{"formula": "Zr2NbMoC4", "sg": "R3m", "xc": "r2SCAN", "intensity reflection coefficient at 450 nm [%]": 38, "intensity reflection coefficient at 550 nm [%]": 43, "intensity reflection coefficient at 633 nm [%]": 48, "intensity reflection coefficient at 650 nm [%]": 51}
{"formula": "BaCo2(P2O7)2", "sg": "P-1", "xc": "r2SCAN+U", "K0 [GPa]": 57}
{"formula": "CaLa2Zn4Si4", "sg": "Immm", "xc": "r2SCAN", "number of 3p electrons per silicon atom in filled states": 3.6, "EF-referenced center of mass of the occupied Si 3p partial DOS [eV]": -2.95}
{"formula": "CaZnBi2", "sg": "I4/mmm", "xc": "r2SCAN+rVV10", "average net Bader charge per Ca atom [e]": 1.39, "average net Bader charge per Zn atom [e]": 0.14, "average net Bader charge per Bi atom [e]": -0.76}
{"formula": "K3Li2PdF9", "sg": "P-3m1", "xc": "HSE06", "calculated Eg^dir [eV]": 3.52, "calculated energy gap including spin-orbit interaction [eV]": 3.44}
{"formula": "Pd6Sn2Sb", "sg": "P-62m", "xc": "r2SCAN", "interband imaginary permittivity ε″ at 3 eV": 8.6, "interband imaginary permittivity ε″ at 5 eV": 6.5}
{"formula": "La6CuAu", "sg": "I4/mmm", "xc": "r2SCAN", "distance between the nearest lanthanum and gold atoms [angstrom]": 3.22, "distance between the nearest lanthanum and copper atoms [angstrom]": 3.22, "minimum La–La interatomic distance [angstrom]": 3.55}
{"formula": "Ti5Sn", "sg": "Cmmm", "xc": "r2SCAN", "largest on-site spin moment (sphere-integrated) [μB]": 0.98}
{"formula": "Tl5V2Cl12", "sg": "P-1", "xc": "r2SCAN+U+rVV10", "antiferromagnetic transition temperature [K]": 91, "molecular-field ordering temperature [K]": 223, "θCW [K]": 173, "magnon bandwidth [meV]": 145, "maximum magnon velocity [km/s]": 12, "minimum spin-wave velocity [km/s]": 8.3}
{"formula": "Ti3InB", "sg": "Pm-3m", "xc": "r2SCAN", "interband imaginary permittivity ε″ at 3 eV": 17, "interband imaginary permittivity ε″ at 5 eV": 15}
{"formula": "Zr3GaAl3", "sg": "C2/m", "xc": "r2SCAN", "number of 3p electrons per aluminum atom in filled states": 2.3, "EF-referenced center of mass of the occupied Al 3p partial DOS [eV]": -2.50}
{"formula": "Mg7Bi", "sg": "Fm-3m", "xc": "r2SCAN", "real part ε1 of the complex permittivity for 633 nm light": -22, "imaginary part of the dielectric function at 633 nm": 28}
{"formula": "MgSb4Se7", "sg": "C2/m", "xc": "r2SCAN+rVV10", "formation energy per atom [eV/atom]": -0.5}
{"formula": "Ba3Ag2Zn", "sg": "P4/mmm", "xc": "r2SCAN", "Fermi-level density of states [per eV per atom]": 0.92}
{"formula": "Ca2PtCu2", "sg": "Immm", "xc": "r2SCAN", "Fermi-level density of states [per eV per atom]": 0.45}
{"formula": "LiYAsH", "sg": "P4/nmm", "xc": "r2SCAN", "ab-plane effective electron mass [mₑ]": 0.20, "me*[001] [mₑ]": 17}
{"formula": "Ba2Ga5Sn3", "sg": "P-4m2", "xc": "r2SCAN", "N(EF) with SOC [per eV per atom]": 0.29}
{"formula": "YAl2CmO6", "sg": "Imm2", "xc": "r2SCAN", "average electron effective mass [mₑ]": 4.10}
{"formula": "Tl2CoMnCl6", "sg": "P-1", "xc": "r2SCAN+U shifted to the HSE06 gap", "static refractive index n(0)": 1.98, "ε∞": 3.92, "index of refraction n for 589 nm light": 2.03, "birefringence in the long-wavelength limit": 0.007, "589 nm birefringence": 0.008, "Abbe coefficient": 27}
{"formula": "Y2Cu2Ga3", "sg": "Cmcm", "xc": "r2SCAN", "worst-axis ρ0λ [×10⁻¹⁶ Ω m²]": 21.5}
{"formula": "K4ZnP2S8", "sg": "P-1", "xc": "r2SCAN+rVV10", "mean atomic volume [Å³ per atom]": 25}
{"formula": "BaSr3Nb4O12", "sg": "P4/mmm", "xc": "r2SCAN", "unscreened plasma energy of the conduction electrons [eV]": 4.73, "lowest plasmon frequency [eV]": 2.21, "photon-energy span of the clear window above the plasmon [eV]": 0.53, "negative of the ratio of the real to the imaginary part of the permittivity at 633 nm": 4.8, "total solar absorptance of an opaque surface [%]": 35, "VLT (10 nm film) [%]": 97}
{"formula": "LaNi2Sb2", "sg": "C2/m", "xc": "r2SCAN", "calculated Eg [eV]": 0.0}
{"formula": "Y2MgRu5Si2", "sg": "P4/mbm", "xc": "r2SCAN", "interband imaginary permittivity ε″ at 0.5 eV": 67, "interband imaginary permittivity ε″ at 0.75 eV": 50, "interband imaginary permittivity ε″ at 1 eV": 25, "interband imaginary permittivity ε″ at 1.25 eV": 17, "interband imaginary permittivity ε″ at 1.5 eV": 17, "interband imaginary permittivity ε″ at 2 eV": 14}
{"formula": "KAlP2O7", "sg": "P21/c", "xc": "r2SCAN", "hydrostatic pressure coefficient of the energy gap [meV/GPa]": 60.0, "calculated volumetric deformation potential of the energy gap [eV]": -4.14, "calculated direct band gap deformation potential ∂Eg,dir/∂ln V [eV]": -5.31, "inverse volume compressibility [GPa]": 68.9}
{"formula": "Ca3Mn2O6", "sg": "I4/mmm", "xc": "r2SCAN+U", "average net Bader charge per Ca atom [e]": 1.58, "average net Bader charge per Mn atom [e]": 1.73, "average net Bader charge per O atom [e]": -1.37}
{"formula": "PuSnCl5", "sg": "P2_1/m", "xc": "r2SCAN+rVV10", "distance between the nearest plutonium and chlorine atoms [angstrom]": 2.70, "distance between the nearest tin and chlorine atoms [angstrom]": 2.72}
{"formula": "ScNbNi2Sn2", "sg": "Pmn2_1", "xc": "r2SCAN", "mean atomic volume [Å³ per atom]": 18}
{"formula": "KTlCaCl4", "sg": "I4mm", "xc": "r2SCAN shifted to the HSE06 gap + SOC", "static refractive index n(0)": 1.73, "ε∞": 2.98, "index of refraction n for 589 nm light": 1.76, "birefringence in the long-wavelength limit": 0.046, "589 nm birefringence": 0.050, "Abbe coefficient": 28}
{"formula": "Na3Ca2NbO6", "sg": "Fddd", "xc": "HSE06", "calculated Eg^dir [eV]": 5.38, "calculated energy gap including spin-orbit interaction [eV]": 5.32}
{"formula": "K5ThF9", "sg": "Cmc21", "xc": "r2SCAN", "effective mass of holes in the c direction [mₑ]": 38}
{"formula": "Ru2HfIn", "sg": "P4/mmm", "xc": "r2SCAN", "interband imaginary permittivity ε″ at 0.5 eV": 36, "interband imaginary permittivity ε″ at 0.75 eV": 18, "interband imaginary permittivity ε″ at 1 eV": 8.9, "interband imaginary permittivity ε″ at 1.25 eV": 11, "interband imaginary permittivity ε″ at 1.5 eV": 10, "interband imaginary permittivity ε″ at 2 eV": 16}